DFT results

GaN(0001), with NH2 on three in four of the top Ga atoms and NH3 on the rest, surface N atom (bonded to 3 H and Ga; donating 2 H bonds to N, donating an H bond to O; 0.1 Å below the adsorbate-free surface's top heavy atom) beside reacted HCOOH (split into CHO2 (with no bond to the surface) and H (on N)), coverage 0.95 per nm² by r²SCAN+rVV10 (remark: the slab has an unscreened polarization field; other products may be lower) => d_min(N–H) 1.02 Å, d_max(N–H) 1.05 Å, length of the N–Ga bond 1.97 Å, H···N length of the shortest donated hydrogen bond 1.86 Å, H-bond distance between its own H and the accepting O atom 1.67 Å